Calculated properties

| compound | space group | system | method | remark | result |
|---|---|---|---|---|---|
| TiCoGe | Pnma, #62 | (100) facet, film 9.2 angstroms in thickness | r2SCAN+rVV10 | - | density of states N(E) averaged over approximately EF ± 0.2 eV 0.401 states/eV per atom |
| Y4RuCu3 | P4/mmm, #123 | (110) facet, film 12.0 angstroms in thickness | PBEsol | - | density of states N(E) averaged over approximately EF ± 0.2 eV 0.859 states/eV per atom |
| MgSc2Br6 | C2/m | sheet, 2 layers | r2SCAN | - | density of states N(E) averaged over approximately EF ± 0.2 eV 0.644 states/eV per atom |
| BaFeCoP2 | I-4m2, #119 | (100) facet, film 7.4 angstroms in thickness | PBEsol | - | density of states N(E) averaged over approximately EF ± 0.2 eV 0.737 states/eV per atom; electron spin polarization in an energy window around EF -20.40 %; highest spin magnetic moment among all atomic sites 1.560 μB |
| Y2IrNi | Fm-3m, #225 | - | mBEEF | - | density of states N(E) averaged over approximately EF ± 0.2 eV 0.547 states/eV per atom; mean Fermi velocity ⟨vF⟩ 6.068 10⁵ m/s |
| Ti4InSnC2 | P-6m2, #187 | - | HSE06 | - | density of states N(E) averaged over approximately EF ± 0.2 eV 0.293 states/eV per atom |
| RuTlOCl4 | C2/m, #12 | nanosheet, number of layers: 1 | optPBE-vdW | doubtful | density of states N(E) averaged over approximately EF ± 0.2 eV 0.440 states/eV per atom |
| VPd2NiGe2 | P21/m, #11 | (100) facet, film 18.6 angstroms in thickness | optPBE-vdW | - | density of states N(E) averaged over approximately EF ± 0.2 eV 0.671 states/eV per atom |
| Mg2HfGa5 | I4/mmm, #139 | (100) facet, film 6.0 angstroms in thickness | PBEsol | - | density of states N(E) averaged over approximately EF ± 0.2 eV 0.560 states/eV per atom |
| Zr6MoAg | C2/m, #12 | (100) facet, film 4.7 angstroms in thickness | r2SCAN+SOC | - | density of states N(E) averaged over approximately EF ± 0.2 eV 1.097 states/eV per atom |
| Mg2YAg | - | (110) thin film, thickness ≈ 7 Å | optPBE-vdW | - | density of states N(E) averaged over approximately EF ± 0.2 eV 0.896 states/eV per atom |
| La2Pt2In | P4/mbm | (100) surface, 11.8 Å film | MS0 | doubtful | density of states N(E) averaged over approximately EF ± 0.2 eV 0.620 states/eV per atom |
| ScAuAg | I4mm, #107 | (110) facet, film 12.4 angstroms in thickness | r2SCAN+SOC | - | density of states N(E) averaged over approximately EF ± 0.2 eV 0.520 states/eV per atom |
| TiNbMnRu | P4mm, #99 | (110) facet, film 10.7 angstroms in thickness | HSE06 | - | density of states N(E) averaged over approximately EF ± 0.2 eV 0.441 states/eV per atom |
| Co | P6/mmm, #191 | (0001) facet, film 11.2 angstroms in thickness | LDA | - | density of states N(E) averaged over approximately EF ± 0.2 eV 1.158 states/eV per atom; electron spin polarization in an energy window around EF -48.00 %; highest spin magnetic moment among all atomic sites 1.716 μB; MAE per atom (> 0 for easy axis) -0.083 meV/atom; MAE per unit area of the film (positive for easy axis) -1.443 mJ/m²; M_orb for the most magnetic atomic species 0.063 μB |
| NbRhCoGa | F-43m, #216 | (110) facet, film 8.6 angstroms in thickness | HSE06 | - | density of states N(E) averaged over approximately EF ± 0.2 eV 0.255 states/eV per atom; electron spin polarization in an energy window around EF 1.56 %; highest spin magnetic moment among all atomic sites 1.769 μB |
| Mg2PtAg3O6 | C2/m, #12 | (100) facet, film 7.6 angstroms in thickness | mBEEF | - | density of states N(E) averaged over approximately EF ± 0.2 eV 0.400 states/eV per atom |
| Fe3Ga2 | R-3m | - | PBEsol+SOC | - | density of states N(E) averaged over approximately EF ± 0.2 eV 0.625 states/eV per atom; highest spin magnetic moment among all atomic sites 2.222 μB; maximum absolute site-resolved orbital moment m_orb 0.052 μB |
| Mg2Pd5Al | Pbam, #55 | (100) facet, film 5.4 angstroms in thickness | vdW-DF2 | - | density of states N(E) averaged over approximately EF ± 0.2 eV 0.398 states/eV per atom |
| TaMoS4 | Pmma | sheet, 3 layers | rVV10 | - | density of states N(E) averaged over approximately EF ± 0.2 eV 0.501 states/eV per atom |
| VPd5 | Cmmm, #65 | - | PBEsol+SOC | - | density of states N(E) averaged over approximately EF ± 0.2 eV 1.060 states/eV per atom; highest spin magnetic moment among all atomic sites 0.809 μB; maximum absolute site-resolved orbital moment m_orb 0.009 μB |
| Ta5Mo | P-3m1, #164 | (10-10) facet, film 15.9 angstroms in thickness | r2SCAN+SOC | - | density of states N(E) averaged over approximately EF ± 0.2 eV 1.168 states/eV per atom |
| Ti3WNi2 | P4/mmm | (110) surface, 6.6 Å film | HSE06 | - | density of states N(E) averaged over approximately EF ± 0.2 eV 0.685 states/eV per atom |
| Nb6Ni7 | - | (10-11) thin film, ~8 Å thick, outermost Nb replaced by Zr | r2SCAN | - | density of states N(E) averaged over approximately EF ± 0.2 eV 1.071 states/eV per atom |
| TiPt2Al | P4/mmm | (110) surface, 4.0 Å film | MS-B86bl | - | density of states N(E) averaged over approximately EF ± 0.2 eV 0.729 states/eV per atom |
| VAu | P21/m | (100) surface, 10.9 Å film | HSE06 | - | density of states N(E) averaged over approximately EF ± 0.2 eV 0.437 states/eV per atom |
| Pt5Zn4Ga | P4/mmm, #123 | - | HSE06 | - | density of states N(E) averaged over approximately EF ± 0.2 eV 0.187 states/eV per atom |
| ZrAg4 | - | (001) thin film, thickness ≈ 14 Å, indexed as {110} in the underlying cubic cell | HSE06 | - | density of states N(E) averaged over approximately EF ± 0.2 eV 0.400 states/eV per atom |
| W2Mo5 | I4/mmm, #139 | (101) facet, film 9.3 angstroms in thickness | LDA | doubtful | density of states N(E) averaged over approximately EF ± 0.2 eV 0.818 states/eV per atom |
| MoRh3Zn2 | P4/mmm, #123 | - | WC | - | density of states N(E) averaged over approximately EF ± 0.2 eV 0.637 states/eV per atom |
| HfB | Cmcm | (100) surface, 10.5 Å film | r2SCAN | - | density of states N(E) averaged over approximately EF ± 0.2 eV 0.401 states/eV per atom |
| SnTe5 | P2/m, #10 | - | r2SCAN | - | density of states N(E) averaged over approximately EF ± 0.2 eV 0.390 states/eV per atom |